Computed values

PBEsol on r2SCAN geometries predicts that one impact of a neutral 35 eV Ar atom on bare (100) face of Si with tilted dimers in p(2×2) periodicity (at normal incidence, lateral offsets 1.79 Å from Si at the top and 0.84 Å from Si 1.4 Å down from the top, surface at 0 K) (remark: not checked against measurements; not converged with the k-mesh; one trajectory, not a mean) has a lasting energy change (of the relaxed slab and whatever left it, at rest, over the untouched slab and the free projectile) of 5.24 eV.
RPBE on r2SCAN geometries gives one impact of a neutral 25 eV He atom on adsorbate-free W(100) (incidence along the surface normal, lateral distance 1.46 Å to one W at the top and 1.59 Å to another W at the top, slab temperature 0 K) (remark: not checked against measurements; one trajectory, not a mean; too near zero to tell its sign) a lasting energy change (of the relaxed slab and whatever left it, at rest, over the untouched slab and the free projectile) of -0.09 eV.
RPBE on r2SCAN geometries gives one impact of a neutral 35 eV Ar atom on bare amorphous Al2O3 (incident along the normal, aimed at a point 0.1 Å from the highest Al atom, on a line that passes 0.10 Å from Al 0.5 Å below the top and 1.69 Å from O at the top, slab at 0 K) (remark: not checked against measurements; one trajectory, not a mean; a learned potential made the glass) a lasting energy change (of the relaxed slab and whatever left it, at rest, over the untouched slab and the free projectile) of 0.29 eV.
r2SCAN gives one impact of a neutral 25 eV Ar atom on α-cristobalite SiO2(101) with 4.9 single silanols per nm² (incident along the normal, on a line that passes 0.60 Å from H 0.1 Å above the top and 1.31 Å from O 0.3 Å below the top, slab at 0 K) (remark: not checked against measurements; one trajectory, not a mean) a lasting energy change (of the relaxed slab holding the Ar and whatever left it, at rest, over the untouched slab and the free projectile) of 2.17 eV.